{"formula": "oxygen on Os(0001) at +2% strain", "xc": "r2SCAN (our DFT code, free layers: 2, k points: 12, layers: 4)", "oxygen adsorption energy for the coverage step from 1/2 to 1 ML [eV]": -1.86}
{"formula": "oxygen on a +4% strained platinum (111) surface with a layer of palladium just beneath the top atomic layer", "xc": "RPA (GPAW, free layers: 2, k points: 12, layers: 4)", "oxygen adsorption energy for the coverage step from 1/2 to 1 ML [eV]": -0.09}